Compound; Symmetry; Case; Functional; Remark; Change in the relaxed work of separation per Au atom (its segregation energy from the crystal to the new surface, negative if it embrittles) [eV]; Relative change in the relaxed work of separation (from the pure crystal's) [%]
Cu; Fm-3m; cleavage through a sheet of Au on Cu sites in the (111) plane, 4.52 Au per nm² or 1 per 4 primitive cells of the plane, neutral cell, cut between atomic planes 2.06 Å apart; PBEsol on rescaled r²SCAN geometries; the same calculation in r2SCAN missed its lab check; -0.55; -12.2
Al; No. 225; (111) cleavage through a layer of substitutional Au on Al sites, 3.63 Au atoms/nm² (1 per 4 primitive surface cells), charge-neutral supercell, cleaved between atomic layers 2.30 Å apart; r²SCAN+rVV10 on r²SCAN geometries; the same calculation in r2SCAN missed its lab check; -0.22; -5.9